Simulation summary

| formula | symmetry | theory | surface energy [J/m2] |
|---|---|---|---|
| (111)-oriented In2Zr6N surface | Fm-3m, no. 225 | DFT-r2SCAN | 1.54 |
| (11-2)-oriented double perovskite WCaSr2O6 surface | P21/c, no. 14 | r²SCAN+rVV10 | 1.34 |